Crystal & Symmetry & Case & Theory & Remark & Result \\
\hline
GeSi5N8 & Pm & Bi substituting for Si (site 5 of 5), 1 in 15 & r2SCAN+rVV10 & - & M$_{tot}$ per cell 1 μB; largest atomic spin magnetic moment 0.197 μB \\
K$_{2}$TaNbO$_{6}$ & Pm & zirconium dopant on a tantalum site, 1 out of 4 & DFT-PBEsol & doubtful & M$_{tot}$ per cell 0.362 μB; largest atomic spin magnetic moment 0.032 μB \\
Cs$_{2}$PdCl$_{4}$ & P4/mmm & neutral vacancy on the palladium sublattice, 28-atom supercell & DFT-PBE & doubtful & M$_{tot}$ per cell 2 μB \\
Ba$_{2}$BiSbO$_{4}$Cl$_{2}$ & Amm2 & neutral vacancy on the chlorine sublattice (4-fold site), 30-atom supercell & DFT-PBEsol & - & M$_{tot}$ per cell 1 μB; largest atomic spin magnetic moment 0.047 μB \\
YScInN$_{3}$ & I4mm & neutral vacancy on the nitrogen sublattice (next to 1 In, 4 Sc and 1 Y), 30-atom supercell & vdW-DF-cx & doubtful & M$_{tot}$ per cell 0.147 μB; largest atomic spin magnetic moment 0.025 μB \\
HgMnTe2 & P-4m2 & Al substituting for Hg, 1 in 8 & DFT-PBE & doubtful & M$_{tot}$ per cell 0.003 μB; largest atomic spin magnetic moment 4.076 μB \\
SrTiO3 & P63/mmc & neutral Sr vacancy (9-fold site), 30-atom cell & DFT-r2SCAN & doubtful & M$_{tot}$ per cell 1.997 μB \\
SiO2 & Ima2 & N substituting for O (site 3 of 3), 4.17% N & DFT-PBE & - & M$_{tot}$ per cell 1 μB; largest atomic spin magnetic moment 0.532 μB \\
MgO2 & Pa-3 & Cl substituting for O, 12.5% Cl & MS2 & - & M$_{tot}$ per cell 1 μB; largest atomic spin magnetic moment 0.567 μB \\
AlBP2 & P-4m2 & neutral B vacancy, 32-atom cell & DFT-PBEsol & doubtful: the moment doesn't fit the electron count, so bands are partly filled on this k-mesh & M$_{tot}$ per cell 0.774 μB; largest atomic spin magnetic moment 0.058 μB \\
MoO$_{3}$-II & P2$_{1}$/m & nitrogen dopant on an oxygen site (site 2 of 3), 1 out of 24 & r2SCAN+rVV10 & - & M$_{tot}$ per cell 1 μB; largest atomic spin magnetic moment 0.619 μB \\
KSbO$_{3}$ & R-3 & germanium dopant on an antimony site, 1 out of 8 & DFT-PBE & - & M$_{tot}$ per cell 1 μB; largest atomic spin magnetic moment 0.137 μB \\